* amorphous InGaZnO4 cooled from the melt at 3 K/ps, O atom (bonded to 1 In and 2 Ga; 2.58 Å from the defect) at an O vacancy holding two H (charge +2; as one H on metal and a hydroxyl; the missing O was bonded to 3 In and 1 Zn; nearest metals In at 2.1 Å, In at 2.1 Å, In at 2.6 Å, Zn at 2.7 Å and Ga at 3.2 Å): r²SCAN (remark: such values missed their lab check; a learned potential made the glass) C_Q(¹⁷O) 5.59 MHz, ηQ 0.71